Calculated properties

* loss of one F atom from adsorbed SiHF to the Rh(211) surface, leaving SiH* and F*: harmonic transition-state theory on optB88-vdW//rev-vdW-DF2 (remark: the same calculation in rev-vdW-DF2 missed its lab check on barriers) log10 of the forward rate constant in s⁻¹ (200 °C) 2.0, log10 of the forward rate constant in s⁻¹ (300 °C) 3.9, log10 of the forward rate constant in s⁻¹ (400 °C) 5.3, log10 of the backward rate constant in s⁻¹ (300 °C, per site at unit coverages) 5.0
* the reaction Ru(tmm)(CO)3* → Ru(tmm)(CO)2* + CO* on Al-terminated RuAl(100), tmm: trimethylenemethane: harmonic transition-state theory on r2SCAN+rVV10//rev-vdW-DF2 (remark: the same calculation in rev-vdW-DF2 missed its lab check on barriers; DFT didn't follow the whole path) log10 of the forward rate constant in s⁻¹ (200 °C) 7.6, log10 of the forward rate constant in s⁻¹ (300 °C) 8.4, log10 of the forward rate constant in s⁻¹ (400 °C) 8.9, log10 of the reaction probability per collision from the gas (300 °C) 0.0
* surface reaction Ir(cyclo[CCH<sub>2</sub>CH<sub>2</sub>CHCHCH<sub>2</sub>CH<sub>2</sub>CH])_ads → Ir_ads + cyclo[CCH<sub>2</sub>CH<sub>2</sub>CHCHCH<sub>2</sub>CH<sub>2</sub>CH]_ads on Ir(111): harmonic transition-state theory on r2SCAN+rVV10//rev-vdW-DF2 (remark: the same calculation in rev-vdW-DF2 missed its lab check on barriers; the barrier may be too low, as DFT didn't follow the whole path; a much lower path may exist; DFT didn't follow the whole path) log10 of the forward rate constant in s⁻¹ (200 °C) -6.4, log10 of the forward rate constant in s⁻¹ (300 °C) -2.9, log10 of the forward rate constant in s⁻¹ (400 °C) -0.4, log10 of the backward rate constant in s⁻¹ (300 °C, per site at unit coverages) 7.4
* the reaction cyclo[C(CHCH2)CCHCHCH]* + O* → cyclo[C(CHCH2)CCCHCH]* + OH* on Ru(10-15): harmonic transition-state theory on rev-vdW-DF2 (remark: this method missed its lab check on barriers; the barrier may be too low, as DFT didn't follow the whole path) log10 of the forward rate constant in s⁻¹ (200 °C, per site at unit coverages) -3.8, log10 of the forward rate constant in s⁻¹ (300 °C, per site at unit coverages) -0.9, log10 of the forward rate constant in s⁻¹ (400 °C, per site at unit coverages) 1.2, log10 of the backward rate constant in s⁻¹ (300 °C, per site at unit coverages) 2.2
* reaction Mo(OH)Cl<sub>4</sub>* + H* → MoCl<sub>4</sub>* + H<sub>2</sub>O* on the Mo(110) surface: harmonic transition-state theory on RPBE//rev-vdW-DF2 (remark: only an estimate, as no saddle converged) log10 of the forward rate constant in s⁻¹ (200 °C, per site at unit coverages) 5.8, log10 of the forward rate constant in s⁻¹ (300 °C, per site at unit coverages) 7.3, log10 of the forward rate constant in s⁻¹ (400 °C, per site at unit coverages) 8.4, log10 of the backward rate constant in s⁻¹ (300 °C, per site at unit coverages) 8.6
* SiHCH3* ⟶ SiCH3* + H* at the Si-terminated (011) facet of PtSi (lattice constants b < a < c): harmonic transition-state theory on RPBE//rev-vdW-DF2 log10 of the forward rate constant in s⁻¹ (200 °C) 7.9, log10 of the forward rate constant in s⁻¹ (300 °C) 8.8, log10 of the forward rate constant in s⁻¹ (400 °C) 9.4, log10 of the backward rate constant in s⁻¹ (300 °C, per site at unit coverages) 4.8
* loss of one Cl atom from adsorbed BH<sub>2</sub>Cl to the W(110) surface, leaving BH<sub>2</sub>* and Cl*: harmonic transition-state theory on RPBE//rev-vdW-DF2 log10 of the forward rate constant in s⁻¹ (200 °C) 11.4, log10 of the forward rate constant in s⁻¹ (300 °C) 11.7, log10 of the forward rate constant in s⁻¹ (400 °C) 11.9, log10 of the backward rate constant in s⁻¹ (300 °C, per site at unit coverages) 4.4, log10 of the reaction probability per collision from the gas (300 °C) 0.0
* COH* dissociation into CO* and H* on the Si-terminated C49-TiSi<sub>2</sub>(021) surface (a < c < b): harmonic transition-state theory on RPBE//rev-vdW-DF2 log10 of the forward rate constant in s⁻¹ (200 °C) 5.3, log10 of the forward rate constant in s⁻¹ (300 °C) 6.6, log10 of the forward rate constant in s⁻¹ (400 °C) 7.4, log10 of the backward rate constant in s⁻¹ (300 °C, per site at unit coverages) -0.8
* the reaction Ti(Cp)* + H* → Ti* + CpH* on N/Ti-terminated TiN(100): harmonic transition-state theory on r2SCAN+rVV10//rev-vdW-DF2 (remark: the same calculation in rev-vdW-DF2 missed its lab check on barriers; a lower minimum lies just before the saddle) log10 of the forward rate constant in s⁻¹ (200 °C, per site at unit coverages) -15.2, log10 of the forward rate constant in s⁻¹ (300 °C, per site at unit coverages) -10.2, log10 of the forward rate constant in s⁻¹ (400 °C, per site at unit coverages) -6.6
* reaction Cu(cyclo[CCHCHCHCH])* → Cu* + cyclo[CCHCHCHCH]* on Al-terminated θ-CuAl2(001): harmonic transition-state theory on rev-vdW-DF2 (remark: this method missed its lab check on barriers; the saddle has no imaginary mode on a rigid slab; the surface itself rearranges) log10 of the forward rate constant in s⁻¹ (200 °C) 10.6, log10 of the forward rate constant in s⁻¹ (300 °C) 10.9, log10 of the forward rate constant in s⁻¹ (400 °C) 11.2
* reaction W((CH3)3CN)2* → W(CH3C(CH2)(CH3)N)((CH3)3CN)* + H* on Si-terminated tetragonal WSi2(112): harmonic transition-state theory on RPBE//rev-vdW-DF2 log10 of the forward rate constant in s⁻¹ (200 °C) -2.9, log10 of the forward rate constant in s⁻¹ (300 °C) -0.2, log10 of the forward rate constant in s⁻¹ (400 °C) 1.8, log10 of the backward rate constant in s⁻¹ (300 °C, per site at unit coverages) -7.0
* Mo(NH<sub>3</sub>)Cl* → Mo(HCl)(NH<sub>2</sub>)* on the Mo/N-terminated β-Mo<sub>2</sub>N(001) surface: harmonic transition-state theory on rev-vdW-DF2 (remark: this method missed its lab check on barriers; only an estimate, as no saddle converged) log10 of the forward rate constant in s⁻¹ (200 °C) -6.6, log10 of the forward rate constant in s⁻¹ (300 °C) -3.0, log10 of the forward rate constant in s⁻¹ (400 °C) -0.5, log10 of the backward rate constant in s⁻¹ (300 °C) 10.0
* surface reaction cyclo[C(CH<sub>2</sub>CH<sub>3</sub>)CH<sub>2</sub>CH<sub>2</sub>CH<sub>2</sub>CH]* → cyclo[C(CH<sub>2</sub>CH<sub>3</sub>)CH<sub>2</sub>CH<sub>2</sub>CHCH]* + H* over the Si-terminated (111) plane of NiSi<sub>2</sub>: harmonic transition-state theory on optB88-vdW//rev-vdW-DF2 (remark: the same calculation in rev-vdW-DF2 missed its lab check on barriers) log10 of the forward rate constant in s⁻¹ (200 °C) 4.7, log10 of the forward rate constant in s⁻¹ (300 °C) 6.3, log10 of the forward rate constant in s⁻¹ (400 °C) 7.5, log10 of the backward rate constant in s⁻¹ (300 °C, per site at unit coverages) 4.4, log10 of the reaction probability per collision from the gas (300 °C) -2.5
* the reaction Co(iPr-amd)* + O* → Co(CH3CH(CH2)NC(CH3)NCH(CH3)CH3)* + OH* on Co(0001), iPr-amd: N,N'-diisopropylacetamidinate: harmonic transition-state theory on RPBE//rev-vdW-DF2 log10 of the forward rate constant in s⁻¹ (200 °C, per site at unit coverages) -6.2, log10 of the forward rate constant in s⁻¹ (300 °C, per site at unit coverages) -3.0, log10 of the forward rate constant in s⁻¹ (400 °C, per site at unit coverages) -0.7, log10 of the backward rate constant in s⁻¹ (300 °C, per site at unit coverages) 0.5
* HCHO* → HCO* + H* on Al/Ir-terminated IrAl(110): harmonic transition-state theory on rev-vdW-DF2 (remark: this method missed its lab check on barriers) log10 of the forward rate constant in s⁻¹ (200 °C) 7.9, log10 of the forward rate constant in s⁻¹ (300 °C) 8.9, log10 of the forward rate constant in s⁻¹ (400 °C) 9.5, log10 of the backward rate constant in s⁻¹ (300 °C, per site at unit coverages) 2.1, log10 of the reaction probability per collision from the gas (300 °C) 0.0
* cyclo[C(CH<sub>2</sub>CH<sub>3</sub>)(SiI<sub>2</sub>)CHCHCHCH]* dissociation to (EtCp)* and SiI<sub>2</sub>* over Ru/Si-terminated RuSi(110) in the CsCl structure: harmonic transition-state theory on rev-vdW-DF2 (remark: this method missed its lab check on barriers) log10 of the forward rate constant in s⁻¹ (200 °C) 1.3, log10 of the forward rate constant in s⁻¹ (300 °C) 3.3, log10 of the forward rate constant in s⁻¹ (400 °C) 4.6, log10 of the backward rate constant in s⁻¹ (300 °C, per site at unit coverages) 5.0